[PBE] Al₂GaScN₄ (P4mm, no. 99) (remark: doubtful): electron effective mass = 0.24 mₑ
[PBE+D3(BJ)] Sb₂Se₂Te, 2D form: electron effective mass = 0.12 mₑ
[r2SCAN] ordered Ge₀.₅Sn₀.₅S₂ (I4̄, no. 82): electron effective mass = 0.42 mₑ
[SCAN] ordered In₁.₅Ga₀.₅O₃ (R3, no. 146), (0001) biaxial strain, ε = -0.8%: electron effective mass = 0.20 mₑ
[PBEsol] monoclinic HfO2 (P21/c), +1% biaxial strain in the (001) plane: electron effective mass = 1.47 mₑ
[LDA] SnGeSi14 (P-42m) (remark: doubtful: the gap is so narrow that the bands may be inverted): electron effective mass = 0.26 mₑ
[PBEsol] K2LiVS4 (Fddd), +1% biaxial strain in the (001) plane: electron effective mass = 1.61 mₑ
[r2SCAN] PtSnS₄, 2D form, uniaxial strain of +3% parallel to the shortest primitive vector, no Poisson relaxation: electron effective mass = 0.54 mₑ
[PBEsol] HfSi₂O₆ (C222, no. 21), with the lattice vectors of TiSi₂O₆: electron effective mass = 0.58 mₑ
[PBE] V₂NbTaO₁₀ (Amm2, no. 38), (001) biaxial strain, ε = +3% (remark: doubtful): electron effective mass = 1.28 mₑ
[SCAN] W2SSe3, sheet, +3% uniaxial strain in its plane, at right angles to a shortest lattice vector: electron effective mass = 0.29 mₑ
[PBE] ordered AlAs₀.₅Sb₀.₅ (Cm, no. 8), Cm-ordered, unlike-pair fraction 61%: electron effective mass = 0.11 mₑ
[PBE+D3(BJ)] ordered W₀.₂₅Mo₀.₇₅S₂ (P6̄m2, no. 187): electron effective mass = 0.59 mₑ
[PBEsol] InSc₂Y₂N₅ (R3m, no. 160), +1.5% biaxial strain parallel to (0001), zero out-of-plane strain: electron effective mass = 0.35 mₑ
[PBEsol] Al2Ga2SiO8 (C2/m): electron effective mass = 0.37 mₑ
[r2SCAN] Sn₃HfO₈ (C222, no. 21): electron effective mass = 0.34 mₑ
[LDA] AlCuCl₂Br₂ (Cm, no. 8), -2% [010] uniaxial strain (remark: doubtful): electron effective mass = 0.35 mₑ
[GFN1-xTB (tight binding)] TiO₂ (Pnma, no. 62), (001) biaxial strain, ε = +1.5% (remark: doubtful: it relaxed to a cell whose proportions differ from the given one's by over 8%): electron effective mass = 2.20 mₑ [observed: unstrained TiO2 (anatase, I41/amd): electron mass 1 m_e (single crystal)]
[r2SCAN] Pb2SnTiO6 (R3m): electron effective mass = 0.98 mₑ
[optB88-vdW] PbKCl₃ (Pm3̄m, no. 221): electron effective mass = 0.27 mₑ
[PBE] Al2TaNbO8 (Cm), +2% biaxial strain in the (010) plane, other dimensions held (remark: doubtful): electron effective mass = 1.72 mₑ
[PBE] SnGeSi₂O₈ (C2, no. 5): electron effective mass = 0.64 mₑ
[LDA] Ti₂YKO₆ (P4/mmm, no. 123) (remark: doubtful): electron effective mass = 0.55 mₑ
[PBEsol] TlCl (Cmcm, no. 63), (100) biaxial strain, ε = +1% (remark: doubtful): electron effective mass = 0.32 mₑ [observed: unstrained TlCl (CsCl structure, Pm-3m): electron mass 0.56 m_e (polaron mass, R point)]
[PBEsol] CdSnO3 (R32): electron effective mass = 0.15 mₑ
[SCAN] chalcopyrite MgSiP₂, -0.8% [001] uniaxial strain: electron effective mass = 0.35 mₑ
[BLYP] KLaTi2O6 (I-42m): electron effective mass = 1.09 mₑ
[PBEsol] B₃Ta₃N₈ (P6̄, no. 174): electron effective mass = 1.05 mₑ
[PBEsol] Pb4BeS4Se (Cm): electron effective mass = 0.27 mₑ
[WC] ordered Sc₀.₇₅In₀.₂₅N (Pm3̄m, no. 221), (001) biaxial strain, ε = -1.6% (remark: doubtful: the gap is so narrow that the bands may be inverted): electron effective mass = 0.28 mₑ
[LDA] Zn₄CdMgO₆ (P3m1, no. 156), +0.5% [11̄00] uniaxial strain (remark: doubtful: the gap is so narrow that the bands may be inverted): electron effective mass = 0.13 mₑ
[rVV10] FeOCl-type ZrNBr, with the lattice vectors of ZrNI: electron effective mass = 0.47 mₑ